{"compound": "Sc2SbSe", "space_group": "P-6m2", "system": "(11-20) slab, 7.9 Å slab", "method": "r2SCAN", "work function [eV]": 3.93}
{"compound": "TiWSi4", "space_group": "C2/m", "system": "(100) surface, 13.6 Å film", "method": "WC", "work function [eV]": 4.47}